First-principles data

* Y2AgZn4Ga3 [P-4m2, tetragonal]: r²SCAN DOS at EF 0.30 per eV per atom